First-principles data

## Mg₃H₄O₅ (P3̄m1), +1% uniaxial strain along [1-100]
r²SCAN+rVV10 results
calculated Eg (direct): 4.788 eV

## KLiBi2O6 (R32), -3% uniaxial strain along [1-100]
SCAN results
calculated Eg (direct): 0.336 eV

## 3R-MoSSe
PBE0@PBE results
calculated Eg (direct): 2.879 eV

## tetragonal PbTiO₃, +3% uniaxial strain along [110], other dimensions held
GW (G0W0@PBE) results
calculated Eg (direct): 4.470 eV

## orthorhombic perovskite BaTiO₃, -1.6% uniaxial strain along [100]
DFT-PBE results
calculated Eg (direct): 3.086 eV
experiment: unstrained BaTiO3 (tetragonal, P4mm): smallest direct gap 3.13 eV (single crystal, 298 K, from k^2 extrapolation, optical absorption edge)

## SrPbTi₂O₆ (Amm2)
hybrid DFT (HSE06) results
calculated Eg (direct): 3.859 eV

## Al₂ZrO₅ (Cmcm), +3.38% shear strain between [100] and [001]
DFT (r2SCAN) results
calculated Eg (direct): 5.464 eV

## Zn₃SeTe₂ (Imm2)
DFT (LDA) results
calculated Eg (direct): 0.831 eV

## BaAl₂HfO₆ (I4̄2m)
DFT (LDA) results
calculated Eg (direct): 3.413 eV

## wurtzite ZnO (P6₃mc), at 2 GPa
HSE06@PBE results
calculated Eg (direct): 2.599 eV
experiment: ZnO (adamantine, P63mc) at ambient pressure: band gap 3.3 eV (300 K)

## Al₂NP (P3m1)
hybrid DFT (HSE06) results
calculated Eg (direct): 0.182 eV

## YSc4N5 (C2/m)
DFT (r2SCAN) results
calculated Eg (direct): 1.196 eV

## SnGe₂Si₂ (Cm), +1.5% biaxial strain in the (001) plane
GLLB-SC results
calculated Eg (direct): 0.811 eV

## HfZr2O6 (Immm), at 12 GPa
DFT-PBEsol results
calculated Eg (direct): 3.716 eV

## MgCdSSe (P3m1), -2.4% biaxial strain in the (10-10) plane, other dimensions held
HSE06@PBE results
calculated Eg (direct): 2.312 eV

## K₂Zn₃P₂Br₂ (Ima2), +3% shear strain between [001] and [100]
HSE06@PBE results
calculated Eg (direct): 3.053 eV